Calculated properties

crystal & space group & case & theory & remark & result \\
\hline
SiO2 layer on the 4H-SiC(11-20) surface & - & O atom (bonded to 3 Si at 1.81 to 1.85 Å; 4.5 Å from the defect's centre; 0.5 Å into the amorphous SiO2 from the interface) at an O vacancy (charge +1; spin moment 1 μB; 0.6 Å into the amorphous SiO2 from the interface) in a stack & PBEsol ΔSCF on HSE06 geometries & atoms' shifts narrowly missed their lab check; one small model of the interface & initial-state part of the O 1s shift (relative to the same atom without the defect) 2.34 eV; final-state (screening) part of the O 1s shift (relative to the same atom without the defect) -0.33 eV \\
hydroxylated α-cristobalite SiO2(101) (single silanols, 4.9 OH/nm²) & - & O atom (in C2H7O2Si; bonded to H and O; accepting an H bond from O, donating an H bond to O) of the adsorbed product of the step O-SiMe2(NMe2)* + H2O2 → O-SiMe2(OOH)* + HNMe2 (earlier: SiMe2(NMe2)2 binds at O-H and loses NMe2 as HNMe2), surface concentration Γ = 0.61 nm⁻² & r2SCAN ΔSCF on r2SCAN+rVV10 geometries & its lab check passed, but had no case like this; the product may have lower forms & initial-state part of the O 1s shift (relative to the substrate's own line) 1.36 eV \\
clean TiN(100) surface & - & O atom (bonded to S) of intact adsorbed MeSO3H, surface concentration Γ = 0.86 nm⁻² & r2SCAN ΔSCF on r2SCAN+rVV10 geometries & not checked against measurements; at best metastable, as a reacted form is lower & initial-state part of the O 1s shift (relative to O bonded to S in gaseous MeSO3H, after adding the adsorbate-free surface's work function) 0.84 eV \\
hydroxylated α-Al2O3(0001), with 15.3 bridging OH per nm² & - & O atom (in Cl3MoO; bonded to Mo) of the adsorbed product of the step O-H* + MoOCl4 → O-MoOCl3* + HCl, coverage 0.73 per nm² & r2SCAN ΔSCF on r2SCAN+rVV10 geometries & not checked against measurements; the product may have lower forms & initial-state part of the O 1s shift (relative to O bonded to Mo in gaseous MoOCl4) -2.89 eV \\
Si(001)–SiO2 interface model 2 & - & O atom (bonded to 2 Si at 1.62 to 1.64 Å with an angle of 144°; 3.5 Å from the defect's centre; 2.8 Å into the Si from the interface) at a regular Si-Si bond with added H (charge 0; spin moment 1 μB; 1.8 Å into the Si from the interface) in a stack & PBEsol ΔSCF on HSE06 geometries & atoms' shifts narrowly missed their lab check; one small model of the interface; atoms move off their sites; the passivant doesn't stay bonded at the defect; the named bond stays whole, and another breaks & initial-state part of the O 1s shift (relative to the same atom without the defect) -0.39 eV; final-state (screening) part of the O 1s shift (relative to the same atom without the defect) 0.29 eV \\
hydroxylated MgO(111), with 13.1 bridging OH per nm² & - & surface O atom (bonded to H, and to O of the adsorbate; donating an H bond to O; 1.4 Å above the adsorbate-free surface's top heavy atom) beside reacted atomic O (turned into HO2 (with OH from the slab, on Mg)), coverage 1.09 per nm² & r2SCAN ΔSCF on r2SCAN+rVV10 geometries & other products may be lower & initial-state part of the O 1s shift (relative to the substrate's own line) 3.70 eV \\
a-HfO2 functionalized with OH at 6.7 groups/nm² & - & O atom (bonded to H and O, and to Hf of the surface; donating an H bond to O) of intact adsorbed H2O2, surface concentration Γ = 0.84 nm⁻² & r2SCAN ΔSCF on r2SCAN+rVV10 geometries & not checked against measurements; one small patch, and a learned potential made the glass & initial-state part of the O 1s shift (relative to O bonded to H and O in gaseous H2O2) -0.23 eV \\
β-Ga2O3 (010) surface without adsorbates & - & O atom (in ClMoO2; bonded to Mo) of the adsorbed product of the step MoO2Cl2 → MoO2Cl* + Cl*, surface concentration Γ = 0.73 nm⁻² & r2SCAN ΔSCF on r2SCAN+rVV10 geometries & its lab check passed, but had no case like this; the surface is metastable, as it has a lower form; the product may have lower forms & initial-state part of the O 1s shift (relative to the substrate's own line) 1.54 eV \\
bixbyite In2O3 & Ia-3 & Al substituting for In adjacent to C substituting for O, charge +2, on the In site with 6 O at 2.13 to 2.23 Å, atom: O with 1 C at 1.29 Å and 2 In at 2.26 to 2.40 Å, 1.3 Å from the defect & r2SCAN ΔSCF & such values missed their lab check & initial-state part of the O 1s shift (relative to the perfect crystal) 2.59 eV \\
(0001) Al0.25Ga0.75N capped with Al2O3 & - & O atom (bonded to 3 Al at 1.75 to 1.89 Å; 5.3 Å from the defect's centre; 3.4 Å into the amorphous Al2O3 from the interface at the Ga face (0001) of Al0.25Ga0.75N) at an O vacancy (charge +1; spin moment 1 μB; 4.8 Å into the amorphous Al2O3 from the interface at the Ga face (0001) of Al0.25Ga0.75N) in a stack & PBEsol ΔSCF on HSE06 geometries & atoms' shifts narrowly missed their lab check; one small model of the interface; the glass has partly ordered; atoms move off their sites & initial-state part of the O 1s shift (relative to the mean line inside the amorphous Al2O3 without the defect) 0.23 eV; final-state (screening) part of the O 1s shift (relative to the mean line inside the amorphous Al2O3 without the defect) 0.02 eV \\
clean m-ZrO2(-111) & - & O atom (in HO2; bonded to O, and to 2 Zr of the surface) of reacted H2O2 (split into HO2 (on Zr) and H (on O)), surface concentration Γ = 0.75 nm⁻² & r2SCAN ΔSCF on r2SCAN+rVV10 geometries & not checked against measurements; other products may be lower & initial-state part of the O 1s shift (relative to O bonded to H and O in gaseous H2O2) -0.42 eV \\
unfunctionalized (0001) face of hexagonal La2O3 & - & O atom (in ClMoO2; bonded to Mo, and to La of the surface; one of 2 alike) of the adsorbed product of the step MoO2Cl2 → MoO2Cl* + Cl*, surface concentration Γ = 0.83 nm⁻² & r2SCAN ΔSCF on r2SCAN+rVV10 geometries & its lab check passed, but had no case like this; the substrate's O line converged slowly; the product may have lower forms & initial-state part of the O 1s shift (relative to the substrate's own line) 1.02 eV \\
a-Al2O3/a-InGaZn4O7 stack & - & O atom (bonded to 2 Al at 1.78 to 1.81 Å and 1 Zn at 2.20 Å; 4.1 Å from the defect's centre; 0.6 Å into the amorphous Al2O3 from the interface) at an O vacancy with 2 N in place of 2 O beside it (charge +3; spin moment 1 μB; 1.3 Å into the amorphous Al2O3 from the interface) in a stack & PBEsol ΔSCF on HSE06 geometries & atoms' shifts narrowly missed their lab check; one small model of the interface; includes a wider rearrangement of the stack; atoms move off their sites & initial-state part of the O 1s shift (relative to the same atom without the defect) 1.34 eV; final-state (screening) part of the O 1s shift (relative to the same atom without the defect) 0.01 eV \\
La-doped HfO2/SiO2 on Si(001) & - & O atom (bonded to 2 Si at 1.65 to 1.66 Å with an angle of 140°; 1.7 Å from the defect's centre; at the Si/SiO2 interface at the channel's lower face) at a Si dangling bond (backed by two Si and one O) (charge 0; spin moment 1 μB; 0.4 Å into the Si from the Si/SiO2 interface at the channel's lower face) in a stack & PBEsol ΔSCF on HSE06 geometries & atoms' shifts narrowly missed their lab check; one small model of the interface & initial-state part of the O 1s shift (relative to the mean line inside the amorphous SiO2 on the channel's upper face without the defect) -0.03 eV; final-state (screening) part of the O 1s shift (relative to the mean line inside the amorphous SiO2 on the channel's upper face without the defect) -1.24 eV \\
hydroxylated w-ZnO(0001) with a bridging OH coverage of 5.6 nm⁻² & - & O atom (in C2H5O3Zn; bonded to 2 O) of the adsorbed product of the step O-ZnEt* + O3 → O-Zn(CH2CH2-OOOH)* (earlier: ZnEt2 binds at O-H and loses Et as C2H6), surface concentration Γ = 0.92 nm⁻² & r2SCAN ΔSCF on r2SCAN+rVV10 geometries & its lab check passed, but had no case like this; the slab has an unscreened polarization field; the slab's own field lowers the top's lines by roughly 0.2 eV against the substrate's; the product may have lower forms & initial-state part of the O 1s shift (relative to the substrate's own line) 4.20 eV \\
Al2O3 on Si(001) & - & O atom (bonded to 1 Si at 1.61 Å and 1 Al at 1.74 Å with an angle of 168°; 3.3 Å from the defect's centre; 1.2 Å into the amorphous Al2O3 from the interface) at a Si dangling bond (backed by three Si) (charge 0; spin moment 1 μB; 0.6 Å into the Si from the interface) in a stack & PBEsol ΔSCF on HSE06 geometries & atoms' shifts narrowly missed their lab check; one small model of the interface & initial-state part of the O 1s shift (relative to the mean line inside the amorphous Al2O3 without the defect) -0.36 eV; final-state (screening) part of the O 1s shift (relative to the mean line inside the amorphous Al2O3 without the defect) -0.71 eV \\
a-Al2O3/a-In3GaZn2O8 stack & - & O atom (bonded to 2 Al at 1.79 to 1.80 Å, 1 Zn at 2.02 Å and 1 In at 2.41 Å; 3.2 Å from the defect's centre; 0.7 Å into the amorphous In3GaZn2O8 from the interface) at an O vacancy with added NH (charge +3; spin moment 1 μB; 1.0 Å into the amorphous In3GaZn2O8 from the interface) in a stack & PBEsol ΔSCF on HSE06 geometries & atoms' shifts narrowly missed their lab check; one small model of the interface; includes a wider rearrangement of the stack; atoms move off their sites & initial-state part of the O 1s shift (relative to the same atom without the defect) 1.84 eV; final-state (screening) part of the O 1s shift (relative to the same atom without the defect) -0.30 eV \\
bare Si(100), with buckled dimers (p(2×2)) & - & O atom (bonded to C; one of 4 alike) of intact adsorbed Cr(CO)6, coverage 0.85 per nm² & r2SCAN ΔSCF on r2SCAN+rVV10 geometries & not checked against measurements & initial-state part of the O 1s shift (relative to O bonded to C in gaseous Cr(CO)6) 0.05 eV \\
amorphous ZrO2 on amorphous Al2O3 & - & O atom (bonded to 1 Al at 1.86 Å and 2 Zr at 2.05 to 2.13 Å; 2.9 Å from the defect's centre; 1.6 Å into the amorphous ZrO2 from the interface) at an O vacancy (charge +1; spin moment 1 μB; 3.1 Å into the amorphous ZrO2 from the interface) in a stack & PBEsol ΔSCF on HSE06 geometries & atoms' shifts narrowly missed their lab check; one small model of the interface; includes a wider rearrangement of the stack & initial-state part of the O 1s shift (relative to the mean line inside the amorphous ZrO2 without the defect) 0.56 eV; final-state (screening) part of the O 1s shift (relative to the mean line inside the amorphous ZrO2 without the defect) 0.35 eV \\
a-Al2O3/a-InGa3Zn2O8 stack & - & O atom (bonded to 1 H at 0.99 Å, 1 Ga at 1.96 Å and 1 Zn at 2.21 Å; bonded to the added H; 4.0 Å into the amorphous InGa3Zn2O8 from the interface) at W on Ga's site with added H (charge +3; spin moment 1 μB; 2.7 Å into the amorphous InGa3Zn2O8 from the interface) in a stack & PBEsol ΔSCF on HSE06 geometries & atoms' shifts narrowly missed their lab check; one small model of the interface; includes a wider rearrangement of the stack; a lower structure may be missing & initial-state part of the O 1s shift (relative to the mean line inside the amorphous InGa3Zn2O8 without the defect) 1.16 eV; final-state (screening) part of the O 1s shift (relative to the mean line inside the amorphous InGa3Zn2O8 without the defect) 0.37 eV \\
clean amorphous InGaZnO4 surface & - & O atom (bonded to O, In and Zn of the surface) of adsorbed atomic O, surface concentration Γ = 0.86 nm⁻² & r2SCAN ΔSCF on r2SCAN+rVV10 geometries & its lab check passed, but had no case like this; one small patch, and a learned potential made the glass; a bond of the surface opens & initial-state part of the O 1s shift (relative to the substrate's own line) 1.92 eV \\
clean rutile SnO2(110) surface & - & O atom (in ClMoO2; bonded to Mo, and to Sn of the surface) of the adsorbed product of the step MoO2Cl2 → MoO2Cl* + Cl*, surface concentration Γ = 0.78 nm⁻² & r2SCAN ΔSCF on r2SCAN+rVV10 geometries & its lab check passed, but had no case like this; the product may have lower forms & initial-state part of the O 1s shift (relative to the substrate's own line) 0.61 eV \\
hydroxylated (111) surface of bixbyite-type Y2O3 with a bridging OH coverage of 3.1 nm⁻² & - & O atom (in ClMoO2; bonded to Mo, and to Y of the surface; one of 2 alike) of the adsorbed product of the step O-H* + MoO2Cl2 → O-MoO2Cl* + HCl, surface concentration Γ = 0.52 nm⁻² & r2SCAN ΔSCF on r2SCAN+rVV10 geometries & its lab check passed, but had no case like this; the product may have lower forms & initial-state part of the O 1s shift (relative to the substrate's own line) 2.84 eV \\
amorphous HfO2 on amorphous Al2O3 & - & O atom (bonded to 1 Al at 1.81 Å and 4 Hf at 2.06 to 2.71 Å; 2.3 Å from the defect's centre; 0.5 Å into the amorphous HfO2 from the interface) at an O vacancy (charge -1; spin moment 1 μB; 1.7 Å into the amorphous HfO2 from the interface) in a stack & PBEsol ΔSCF on HSE06 geometries & atoms' shifts narrowly missed their lab check; one small model of the interface; includes a wider rearrangement of the stack & initial-state part of the O 1s shift (relative to the mean line inside the amorphous HfO2 without the defect) 0.30 eV; final-state (screening) part of the O 1s shift (relative to the mean line inside the amorphous HfO2 without the defect) 0.06 eV \\
(100)-oriented Si0.5Ge0.5 in the 2×1 dimer reconstruction with one chemisorbed H at every dimer atom & - & O atom (in O2; bonded to O, and to Si of the surface) of reacted O3 (split into O (on Si) and O2 (on Ge and Si)), surface concentration Γ = 0.82 nm⁻² & r2SCAN ΔSCF on r2SCAN+rVV10 geometries & not checked against measurements; one random arrangement of the alloy; other products may be lower & initial-state part of the O 1s shift (relative to O bonded to 2 O in gaseous O3) -6.76 eV \\
a-HfO2/a-SiO2 stack & - & O atom (bonded to 1 Si at 1.63 Å and 2 Hf at 2.13 to 2.20 Å; 4.6 Å from the defect's centre; 1.0 Å into the amorphous HfO2 from the interface) at an O vacancy (charge -1; spin moment 1 μB; 3.1 Å into the amorphous SiO2 from the interface) in a stack & PBEsol ΔSCF on HSE06 geometries & atoms' shifts narrowly missed their lab check; one small model of the interface & initial-state part of the O 1s shift (relative to the mean line inside the amorphous HfO2 without the defect) 0.00 eV; final-state (screening) part of the O 1s shift (relative to the mean line inside the amorphous HfO2 without the defect) 0.55 eV \\